Simulation summary

FrAsH (C2/m); r2SCAN+rVV10; distance to the next valence band 1.87 eV
FeAuCl5 (P-1); HSE06 hybrid DFT; theoretical band gap 0.65 eV
C14H14Cl2FeN3O3 (P-1); r2SCAN+rVV10 shifted to the HSE06 gap; onset of direct absorption at 1 per μm 3.87 eV; theoretical onset above band gap 0.50 eV; onset of direct absorption at 10 per μm 4.30 eV; direct absorption at 589 nm 0.00 per μm; efficiency of an ideal solar cell 0.5 μm thick by direct absorption 0.5 %
BaLa2Cr2O7 (I4/mmm); HSE06 hybrid DFT; sizes of the largest moments within atomic spheres (Cr) 2.40 μB